Relaxed structures from a DFT study of atomic Cl adsorbed on Si-terminated tetragonal MoSi2(112) precovered with 3.6 (Cp) per nm²

They can include metastable forms and reference structures, such as a clean host or a free molecule. Learned potentials proposed many of the starting structures, and made any amorphous part.

A slab (C30ClH30Mo32Si80), relaxed in rev-vdW-DF2 with the first 64 atoms held:
173
Lattice="12.8556 0 0 -0.0108 12.8556 0 0 0 25" pbc="T T F"
Si 0.033 0.033 6
Si 6.461 0.033 6
Si 3.244 3.247 6
Si 9.672 3.247 6
Si 0.028 6.461 6
Si 6.456 6.461 6
Si 3.239 9.675 6
Si 9.667 9.675 6
Si 4.03 0.817 6.673
Si 10.458 0.817 6.673
Si 0.814 4.031 6.673
Si 7.242 4.031 6.673
Si 4.025 7.245 6.673
Si 10.453 7.245 6.673
Si 0.808 10.459 6.673
Si 7.236 10.459 6.673
Mo 1.63 1.631 7.321
Mo 8.058 1.631 7.321
Mo 4.841 4.845 7.321
Mo 11.269 4.845 7.321
Mo 1.624 8.059 7.321
Mo 8.052 8.059 7.321
Mo 4.836 11.273 7.321
Mo 11.263 11.273 7.321
Si 5.657 2.445 7.968
Si 12.085 2.445 7.968
Si 2.44 5.659 7.968
Si 8.868 5.659 7.968
Si 5.652 8.873 7.968
Si 12.079 8.873 7.968
Si 2.435 12.087 7.968
Si 8.863 12.087 7.968
Si 0.015 0.015 8.641
Si 6.443 0.015 8.641
Si 3.226 3.229 8.641
Si 9.654 3.229 8.641
Si 0.01 6.443 8.641
Si 6.438 6.443 8.641
Si 3.221 9.657 8.641
Si 9.649 9.657 8.641
Mo 4.042 0.829 9.289
Mo 10.47 0.829 9.289
Mo 0.826 4.043 9.289
Mo 7.253 4.043 9.289
Mo 4.037 7.257 9.289
Mo 10.465 7.257 9.289
Mo 0.82 10.471 9.289
Mo 7.248 10.471 9.289
Si 1.642 1.643 9.937
Si 8.069 1.643 9.937
Si 4.853 4.857 9.937
Si 11.281 4.857 9.937
Si 1.636 8.071 9.937
Si 8.064 8.071 9.937
Si 4.847 11.285 9.937
Si 11.275 11.285 9.937
Si 5.639 2.427 10.609
Si 12.066 2.427 10.609
Si 2.422 5.641 10.609
Si 8.85 5.641 10.609
Si 5.633 8.855 10.609
Si 12.061 8.855 10.609
Si 2.417 12.069 10.609
Si 8.845 12.069 10.609
Mo 6.442 0.018 11.242
Mo 9.657 3.223 11.236
Mo 9.647 9.656 11.24
Mo 0.011 0.014 11.259
Mo 3.23 3.229 11.268
Mo 0.009 6.443 11.26
Mo 6.434 6.448 11.255
Mo 3.225 9.655 11.261
Si 7.228 10.451 11.838
Si 4.027 0.817 11.869
Si 10.456 0.811 11.863
Si 0.811 4.031 11.876
Si 7.229 4.028 11.852
Si 4.023 7.241 11.871
Si 10.45 7.236 11.866
Si 0.799 10.456 11.869
Si 8.078 1.632 12.746
Si 8.063 8.044 12.739
Si 4.827 11.285 12.749
Si 1.629 1.632 12.756
Si 4.846 4.853 12.78
Si 11.279 4.855 12.755
Si 1.619 8.057 12.76
Si 11.269 11.275 12.766
Mo 5.639 2.415 13.148
Mo 12.06 2.419 13.134
Mo 2.416 5.639 13.146
Mo 8.838 5.615 13.114
Mo 12.048 8.846 13.128
Mo 8.823 12.048 13.136
Mo 2.4 12.066 13.135
Mo 5.617 8.84 13.17
Si 6.454 0.057 13.838
Si 9.72 3.249 13.807
Si 3.218 9.675 13.85
Si 9.686 9.661 13.819
Si 0.031 0.042 13.859
Si 3.253 3.249 13.873
Si 6.486 6.449 13.875
Si 0.019 6.479 13.864
Si 7.192 10.445 14.286
Si 7.346 3.858 14.434
Si 4.015 0.751 14.466
Si 10.412 0.766 14.466
Si 0.778 4.006 14.473
Si 4.019 7.178 14.483
Si 10.344 7.246 14.469
Si 0.762 10.431 14.468
H 8.931 1.228 16.268
H 8.798 7.243 16.264
H 4.255 11.181 16.257
C 4.163 0.579 16.412
C 9.943 0.789 16.364
C 0.644 4.037 16.421
C 4.238 7.2 16.447
C 9.899 7.255 16.371
C 0.511 10.412 16.396
H 12.263 10.454 16.435
H 12.408 4.149 16.534
H 9.352 11.449 16.539
Cl 7.662 3.747 16.55
H 5.032 5.069 16.574
H 0.787 8.17 16.626
C 4.748 12.09 16.584
H 3.12 0.697 16.737
H 0.843 1.791 16.704
H 10.231 5.028 16.709
C 5.221 6.13 16.722
H 3.212 7.041 16.803
H 4.457 9.418 16.842
H 1.232 6.166 16.929
C 4.918 8.438 16.867
C 9.939 12.273 16.942
C 5.165 1.5 16.982
H 5.05 2.58 17.028
C 1.215 2.78 16.965
C 10.46 6.044 17.026
C 1.085 9.163 16.956
H 10.184 9.429 16.985
H 0.951 12.549 17.028
H 11.043 2.622 17.138
C 1.426 5.106 17.077
C 10.845 1.559 17.25
C 6.372 6.708 17.201
C 10.415 8.383 17.179
C 1.17 11.493 17.165
C 5.986 12.225 17.152
C 6.184 8.135 17.286
C 6.248 0.774 17.395
H 6.68 11.417 17.382
H 7.275 6.174 17.488
H 6.937 8.844 17.634
H 7.159 1.177 17.833
C 2.234 3.095 17.816
C 2.365 4.539 17.886
C 1.981 9.49 17.93
C 10.782 12.252 18.012
C 11.247 6.439 18.067
C 2.033 10.937 18.06
C 11.352 0.725 18.2
C 11.213 7.888 18.166
H 2.858 2.392 18.366
H 3.103 5.067 18.489
H 2.57 8.793 18.525
H 11.014 11.387 18.633
H 11.817 5.784 18.725
H 2.674 11.476 18.757
H 11.761 8.473 18.904
H 12.063 0.998 18.979

A slab (C30ClH30Mo32Si80), relaxed in rev-vdW-DF2 with the first 64 atoms held:
173
Lattice="12.8556 0 0 -0.0108 12.8556 0 0 0 25" pbc="T T F"
Si 0.033 0.033 6
Si 6.461 0.033 6
Si 3.244 3.247 6
Si 9.672 3.247 6
Si 0.028 6.461 6
Si 6.456 6.461 6
Si 3.239 9.675 6
Si 9.667 9.675 6
Si 4.03 0.817 6.673
Si 10.458 0.817 6.673
Si 0.814 4.031 6.673
Si 7.242 4.031 6.673
Si 4.025 7.245 6.673
Si 10.453 7.245 6.673
Si 0.808 10.459 6.673
Si 7.236 10.459 6.673
Mo 1.63 1.631 7.321
Mo 8.058 1.631 7.321
Mo 4.841 4.845 7.321
Mo 11.269 4.845 7.321
Mo 1.624 8.059 7.321
Mo 8.052 8.059 7.321
Mo 4.836 11.273 7.321
Mo 11.263 11.273 7.321
Si 5.657 2.445 7.968
Si 12.085 2.445 7.968
Si 2.44 5.659 7.968
Si 8.868 5.659 7.968
Si 5.652 8.873 7.968
Si 12.079 8.873 7.968
Si 2.435 12.087 7.968
Si 8.863 12.087 7.968
Si 0.015 0.015 8.641
Si 6.443 0.015 8.641
Si 3.226 3.229 8.641
Si 9.654 3.229 8.641
Si 0.01 6.443 8.641
Si 6.438 6.443 8.641
Si 3.221 9.657 8.641
Si 9.649 9.657 8.641
Mo 4.042 0.829 9.289
Mo 10.47 0.829 9.289
Mo 0.826 4.043 9.289
Mo 7.253 4.043 9.289
Mo 4.037 7.257 9.289
Mo 10.465 7.257 9.289
Mo 0.82 10.471 9.289
Mo 7.248 10.471 9.289
Si 1.642 1.643 9.937
Si 8.069 1.643 9.937
Si 4.853 4.857 9.937
Si 11.281 4.857 9.937
Si 1.636 8.071 9.937
Si 8.064 8.071 9.937
Si 4.847 11.285 9.937
Si 11.275 11.285 9.937
Si 5.639 2.427 10.609
Si 12.066 2.427 10.609
Si 2.422 5.641 10.609
Si 8.85 5.641 10.609
Si 5.633 8.855 10.609
Si 12.061 8.855 10.609
Si 2.417 12.069 10.609
Si 8.845 12.069 10.609
Mo 6.437 6.448 11.237
Mo 3.224 9.661 11.246
Mo 9.65 9.652 11.236
Mo 0.013 0.015 11.261
Mo 6.442 0.013 11.252
Mo 3.225 3.231 11.261
Mo 9.648 3.231 11.256
Mo 0.018 6.438 11.259
Si 4.021 7.233 11.839
Si 7.22 10.462 11.846
Si 4.028 0.812 11.869
Si 10.455 0.805 11.876
Si 0.798 4.033 11.877
Si 7.24 4.024 11.871
Si 10.452 7.231 11.864
Si 0.804 10.459 11.867
Si 4.854 4.848 12.744
Si 1.618 8.079 12.748
Si 8.073 8.063 12.736
Si 1.627 1.621 12.756
Si 8.061 1.631 12.76
Si 11.282 4.845 12.793
Si 4.847 11.282 12.77
Si 11.271 11.289 12.761
Mo 5.629 2.415 13.144
Mo 12.051 2.41 13.14
Mo 8.835 5.639 13.135
Mo 5.614 8.833 13.147
Mo 12.052 8.847 13.12
Mo 8.826 12.038 13.123
Mo 2.411 12.061 13.134
Mo 2.409 5.626 13.169
Si 3.274 3.21 13.848
Si 9.65 3.294 13.849
Si 6.466 6.491 13.826
Si 3.21 9.72 13.85
Si 9.724 9.673 13.806
Si 6.501 0.028 13.866
Si 0.023 0.054 13.877
Si 0.035 6.462 13.861
Si 3.925 7.275 14.289
Si 7.358 10.208 14.419
Si 4.093 0.674 14.468
Si 10.225 0.921 14.475
Si 0.916 3.813 14.482
Si 7.034 4.144 14.484
Si 10.436 7.217 14.467
Si 0.717 10.484 14.459
H 4.516 4.627 16.125
H 1.29 8.024 16.246
H 8.703 0.543 16.273
H 4.868 11.2 16.348
C 4.154 0.509 16.415
C 9.773 0.81 16.381
C 0.782 3.873 16.412
C 6.76 4.28 16.431
H 9.085 7.129 16.424
C 10.183 7.237 16.399
C 0.708 10.224 16.394
H 12.604 4.253 16.497
C 5.457 4.986 16.537
Cl 7.483 9.821 16.52
H 10.804 5.057 16.604
H 12.486 10.092 16.58
H 3.093 0.349 16.656
H 0.338 1.661 16.731
H 6.762 3.218 16.711
C 1.52 9.007 16.655
H 10.615 11.579 16.712
C 5.051 12.221 16.677
H 1.924 5.775 16.94
C 10.938 6.083 16.946
C 0.929 2.525 17.028
H 9.534 2.983 17.003
C 10.576 12.615 17.047
C 4.8 1.651 17.092
H 4.385 2.653 17.116
C 1.762 4.717 17.14
H 10.283 9.402 17.069
C 10.005 2.023 17.198
C 7.7 5.151 17.158
C 5.653 6.169 17.198
C 10.682 8.394 17.172
C 1.363 11.281 17.194
H 8.745 4.92 17.336
H 1.003 12.307 17.251
H 4.889 6.922 17.397
C 6.12 12.672 17.407
C 2.554 9.344 17.483
C 7.04 6.269 17.589
C 5.961 1.225 17.673
H 6.962 12.073 17.744
H 3.336 8.674 17.841
C 2.448 10.748 17.827
C 11.804 6.534 17.901
C 1.868 2.594 18.009
C 11.237 0.317 18.108
C 2.39 3.952 18.075
H 7.476 7.1 18.142
C 11.632 7.965 18.051
C 10.872 1.721 18.204
H 6.656 1.828 18.258
H 12.515 5.928 18.462
H 3.144 11.281 18.473
H 2.197 1.773 18.647
H 3.169 4.288 18.759
H 12.188 8.587 18.753
H 11.911 12.659 18.782
H 11.252 2.413 18.955

A slab (C30ClH30Mo32Si80), relaxed in rev-vdW-DF2 with the first 64 atoms held:
173
Lattice="12.8556 0 0 -0.0108 12.8556 0 0 0 25" pbc="T T F"
Si 0.033 0.033 6
Si 6.461 0.033 6
Si 3.244 3.247 6
Si 9.672 3.247 6
Si 0.028 6.461 6
Si 6.456 6.461 6
Si 3.239 9.675 6
Si 9.667 9.675 6
Si 4.03 0.817 6.673
Si 10.458 0.817 6.673
Si 0.814 4.031 6.673
Si 7.242 4.031 6.673
Si 4.025 7.245 6.673
Si 10.453 7.245 6.673
Si 0.808 10.459 6.673
Si 7.236 10.459 6.673
Mo 1.63 1.631 7.321
Mo 8.058 1.631 7.321
Mo 4.841 4.845 7.321
Mo 11.269 4.845 7.321
Mo 1.624 8.059 7.321
Mo 8.052 8.059 7.321
Mo 4.836 11.273 7.321
Mo 11.263 11.273 7.321
Si 5.657 2.445 7.968
Si 12.085 2.445 7.968
Si 2.44 5.659 7.968
Si 8.868 5.659 7.968
Si 5.652 8.873 7.968
Si 12.079 8.873 7.968
Si 2.435 12.087 7.968
Si 8.863 12.087 7.968
Si 0.015 0.015 8.641
Si 6.443 0.015 8.641
Si 3.226 3.229 8.641
Si 9.654 3.229 8.641
Si 0.01 6.443 8.641
Si 6.438 6.443 8.641
Si 3.221 9.657 8.641
Si 9.649 9.657 8.641
Mo 4.042 0.829 9.289
Mo 10.47 0.829 9.289
Mo 0.826 4.043 9.289
Mo 7.253 4.043 9.289
Mo 4.037 7.257 9.289
Mo 10.465 7.257 9.289
Mo 0.82 10.471 9.289
Mo 7.248 10.471 9.289
Si 1.642 1.643 9.937
Si 8.069 1.643 9.937
Si 4.853 4.857 9.937
Si 11.281 4.857 9.937
Si 1.636 8.071 9.937
Si 8.064 8.071 9.937
Si 4.847 11.285 9.937
Si 11.275 11.285 9.937
Si 5.639 2.427 10.609
Si 12.066 2.427 10.609
Si 2.422 5.641 10.609
Si 8.85 5.641 10.609
Si 5.633 8.855 10.609
Si 12.061 8.855 10.609
Si 2.417 12.069 10.609
Si 8.845 12.069 10.609
Mo 0.018 0.011 11.243
Mo 6.436 0.017 11.235
Mo 3.223 3.227 11.255
Mo 9.655 3.227 11.253
Mo 0.006 6.449 11.26
Mo 6.438 6.444 11.265
Mo 3.223 9.658 11.251
Mo 9.655 9.653 11.255
Si 0.798 10.459 11.847
Si 4.021 0.816 11.866
Si 10.446 0.814 11.864
Si 0.815 4.015 11.87
Si 7.243 4.026 11.872
Si 4.024 7.242 11.867
Si 10.447 7.243 11.869
Si 7.233 10.446 11.851
Si 1.64 8.047 12.741
Si 11.252 11.284 12.744
Si 1.63 1.647 12.782
Si 8.068 1.64 12.761
Si 4.845 4.847 12.754
Si 11.265 4.839 12.752
Si 8.06 8.063 12.777
Si 4.835 11.289 12.75
Mo 5.63 2.421 13.12
Mo 12.051 2.411 13.122
Mo 2.416 5.629 13.132
Mo 8.848 5.631 13.144
Mo 5.627 8.852 13.144
Mo 8.818 12.053 13.112
Mo 12.045 8.838 13.174
Mo 2.403 12.056 13.159
Si 0.04 0.046 13.825
Si 6.46 0.076 13.802
Si 0.022 6.461 13.844
Si 9.691 3.232 13.853
Si 3.25 3.269 13.854
Si 6.471 6.457 13.867
Si 3.278 9.649 13.852
Si 9.651 9.7 13.872
Si 0.85 10.355 14.3
Si 7.066 10.551 14.438
Si 10.513 0.644 14.465
Si 3.994 0.806 14.477
Si 7.236 3.95 14.474
Si 0.67 4.073 14.467
Si 4.021 7.186 14.457
Si 10.365 7.244 14.481
H 10.324 11.885 16.176
C 10.472 0.115 16.346
C 4.178 0.66 16.435
H 0.902 2.697 16.38
C 7.281 3.736 16.415
C 0.597 3.763 16.384
H 1.651 7.236 16.382
C 3.919 7.171 16.392
C 10.407 7.405 16.444
H 7.442 2.645 16.474
H 11.206 3.43 16.485
H 4.105 11.246 16.539
H 5.251 0.835 16.612
H 4.083 6.099 16.595
H 8.287 8.219 16.619
Cl 6.961 10.828 16.555
C 2.571 7.687 16.741
H 8.299 0.658 16.752
H 5.033 3.811 16.764
H 10.242 6.37 16.766
H 12.636 7.586 16.81
C 9.352 8.392 16.759
C 3.642 12.187 16.825
H 12.669 0.109 16.931
C 12.068 3.956 16.891
H 9.389 4.42 16.893
C 11.659 8.056 16.869
H 3.354 2.7 17.033
C 6.012 4.206 17.027
C 9.338 0.756 17.062
C 3.246 1.621 17.065
C 8.326 4.537 17.089
H 5.934 7.984 17.066
C 4.851 8.075 17.099
C 11.658 0.438 17.169
H 2.504 4.725 17.184
C 1.425 4.614 17.27
C 11.376 9.314 17.325
C 9.949 9.522 17.264
C 2.714 8.775 17.548
C 2.493 12.364 17.541
H 9.43 10.422 17.583
C 2.257 0.927 17.7
H 12.096 10.053 17.675
C 4.129 9.011 17.777
C 12.1 4.82 17.943
C 6.297 5.186 17.93
H 1.852 11.577 17.935
C 7.733 5.398 17.963
H 1.899 9.368 17.962
C 11.264 1.207 18.223
C 9.827 1.413 18.151
C 0.617 5.234 18.174
H 1.428 1.365 18.254
H 4.538 9.819 18.381
H 11.246 5.146 18.537
H 5.576 5.738 18.532
H 8.238 6.137 18.585
H 9.245 2 18.86
H 0.938 5.943 18.937
H 11.91 1.628 18.992

A slab (C30H30Mo32Si80), relaxed in rev-vdW-DF2 with the first 64 atoms held:
172
Lattice="12.8556 0 0 -0.0108 12.8556 0 0 0 25" pbc="T T F"
Si 0.033 0.033 6
Si 6.461 0.033 6
Si 3.244 3.247 6
Si 9.672 3.247 6
Si 0.028 6.461 6
Si 6.456 6.461 6
Si 3.239 9.675 6
Si 9.667 9.675 6
Si 4.03 0.817 6.673
Si 10.458 0.817 6.673
Si 0.814 4.031 6.673
Si 7.242 4.031 6.673
Si 4.025 7.245 6.673
Si 10.453 7.245 6.673
Si 0.808 10.459 6.673
Si 7.236 10.459 6.673
Mo 1.63 1.631 7.321
Mo 8.058 1.631 7.321
Mo 4.841 4.845 7.321
Mo 11.269 4.845 7.321
Mo 1.624 8.059 7.321
Mo 8.052 8.059 7.321
Mo 4.836 11.273 7.321
Mo 11.263 11.273 7.321
Si 5.657 2.445 7.968
Si 12.085 2.445 7.968
Si 2.44 5.659 7.968
Si 8.868 5.659 7.968
Si 5.652 8.873 7.968
Si 12.079 8.873 7.968
Si 2.435 12.087 7.968
Si 8.863 12.087 7.968
Si 0.015 0.015 8.641
Si 6.443 0.015 8.641
Si 3.226 3.229 8.641
Si 9.654 3.229 8.641
Si 0.01 6.443 8.641
Si 6.438 6.443 8.641
Si 3.221 9.657 8.641
Si 9.649 9.657 8.641
Mo 4.042 0.829 9.289
Mo 10.47 0.829 9.289
Mo 0.826 4.043 9.289
Mo 7.253 4.043 9.289
Mo 4.037 7.257 9.289
Mo 10.465 7.257 9.289
Mo 0.82 10.471 9.289
Mo 7.248 10.471 9.289
Si 1.642 1.643 9.937
Si 8.069 1.643 9.937
Si 4.853 4.857 9.937
Si 11.281 4.857 9.937
Si 1.636 8.071 9.937
Si 8.064 8.071 9.937
Si 4.847 11.285 9.937
Si 11.275 11.285 9.937
Si 5.639 2.427 10.609
Si 12.066 2.427 10.609
Si 2.422 5.641 10.609
Si 8.85 5.641 10.609
Si 5.633 8.855 10.609
Si 12.061 8.855 10.609
Si 2.417 12.069 10.609
Si 8.845 12.069 10.609
Mo 6.443 0.023 11.242
Mo 9.654 3.226 11.245
Mo 6.437 6.451 11.242
Mo 9.649 9.654 11.245
Mo 0.013 0.014 11.262
Mo 3.233 3.227 11.268
Mo 0.008 6.442 11.262
Mo 3.228 9.655 11.268
Si 7.231 4.025 11.836
Si 7.226 10.453 11.836
Si 4.029 0.813 11.865
Si 10.456 0.812 11.861
Si 0.807 4.032 11.871
Si 4.023 7.241 11.865
Si 10.451 7.24 11.861
Si 0.802 10.46 11.871
Si 8.075 1.619 12.736
Si 8.069 8.046 12.736
Si 1.625 1.631 12.75
Si 11.274 4.846 12.765
Si 4.838 4.859 12.76
Si 1.62 8.058 12.75
Si 4.833 11.287 12.76
Si 11.268 11.273 12.765
Mo 12.06 2.418 13.134
Mo 2.413 5.64 13.144
Mo 8.83 5.616 13.131
Mo 12.055 8.846 13.134
Mo 8.825 12.044 13.132
Mo 2.407 12.068 13.144
Mo 5.625 2.409 13.171
Mo 5.62 8.837 13.171
Si 6.459 0.038 13.846
Si 9.706 3.221 13.831
Si 6.453 6.466 13.847
Si 9.7 9.648 13.832
Si 0.035 0.038 13.861
Si 3.234 3.246 13.864
Si 0.03 6.466 13.861
Si 3.228 9.674 13.864
Si 7.247 3.975 14.282
Si 7.242 10.402 14.282
Si 4.008 0.754 14.479
Si 10.427 0.755 14.455
Si 0.798 3.977 14.468
Si 4.002 7.183 14.479
Si 10.424 7.18 14.455
Si 0.792 10.406 14.468
H 8.883 1.029 16.233
H 8.881 7.455 16.234
C 4.275 0.705 16.442
C 9.945 0.74 16.354
C 0.614 4.03 16.407
H 4.854 4.936 16.437
C 4.27 7.133 16.442
C 9.942 7.163 16.354
C 0.607 10.458 16.407
H 4.847 11.363 16.438
H 12.375 4.159 16.481
H 9.676 4.905 16.548
H 12.369 10.587 16.482
C 5.151 5.963 16.643
H 9.674 11.337 16.552
C 5.145 12.389 16.643
H 0.76 1.786 16.726
H 0.753 8.214 16.726
H 3.246 0.632 16.817
H 3.241 7.059 16.817
C 5.086 1.853 16.885
H 4.728 2.879 16.897
C 10.132 5.81 16.946
H 1.22 6.156 16.912
C 5.08 8.282 16.884
H 4.72 9.308 16.897
C 10.128 12.245 16.948
H 1.213 12.585 16.913
C 1.138 2.77 16.991
C 1.131 9.198 16.992
H 10.789 2.718 17.098
C 1.383 5.095 17.086
C 6.37 6.403 17.095
H 10.791 9.137 17.102
C 1.376 11.523 17.087
C 6.364 12.828 17.096
C 6.329 1.411 17.247
C 10.723 1.64 17.235
C 6.323 7.841 17.246
C 10.723 8.059 17.236
H 7.239 5.779 17.308
H 7.232 12.204 17.311
H 7.155 2.032 17.594
H 7.149 8.463 17.591
C 2.117 3.078 17.889
C 2.27 4.522 17.948
C 2.11 9.507 17.89
C 2.263 10.95 17.949
C 10.962 5.919 18.022
C 10.958 12.357 18.024
C 11.334 0.896 18.199
C 11.331 7.311 18.2
H 2.7 2.37 18.476
H 2.693 8.798 18.477
H 2.987 5.046 18.579
H 2.98 11.474 18.58
H 11.311 5.099 18.651
H 11.309 11.539 18.654
H 12.002 1.273 18.973
H 12 7.686 18.974
